First-principles data

We ran LDA on AlGaOs (space group I4mm) (remark: doubtful: the gap is so narrow that the bands may be crossed or inverted) and found that its calculated Eg^dir is 1.149 eV. When ZrSc2CaO6 (space group R-3) is calculated with r2SCAN (remark: doubtful), the reciprocal of the direction-averaged inverse hole effective mass is 1.232 m0. When ScPS (space group P4/nmm) (in the unit cell of ScAsS) is calculated with LDA (remark: doubtful), the lowest zone-center optical phonon frequency (negative if imaginary) is -348.4 cm-1. We ran PBEsol on HfTa3Pd2Si4 (space group Cm) and found that its electronic density of states near the Fermi level (within about 0.4 eV) is 0.322 states/eV per atom, its Voigt–Reuss–Hill shear modulus is 115.3 GPa, its polycrystalline Young's modulus (Hill) is 292.3 GPa, its highest Γ-point phonon frequency of the simulation cell is 507.7 cm-1, its mixing enthalpy with respect to Immm Hf2PdSi2 and Immm Ta2PdSi2 is -10.07 meV/atom and its polycrystalline Poisson's ratio ν (Hill average) is 0.268. We ran r2SCAN on SbAsO4 (space group I41/a) and found that its formation enthalpy is -1.3 eV/atom. When MgCd3STe3 (space group R3m) is calculated with r2SCAN, the theoretical density is 4.997 g/cm³, the avg. NN distance rNN is 2.712 angstrom, the lattice parameter a is 4.501 angstrom, the unit-cell parameter c is 44.13 angstrom and the average distance from the Mg site to its 4 nearest neighbors is 2.777 angstrom. We ran r2SCAN on ordered Al0.25Ga0.75N (space group Amm2) and found that its highest Γ-point phonon frequency of the simulation cell is 769.4 cm-1 and its mixing enthalpy with respect to P42/mnm GaN and P42/mnm AlN is 4.915 meV/atom. When TlInPBi (space group Cc) is calculated with r2SCAN, the highest Γ-point phonon frequency of the simulation cell is 298.2 cm-1 and the mixing enthalpy with respect to I-42d In2PBi and I-42d Tl2PBi is 3.07 meV/atom.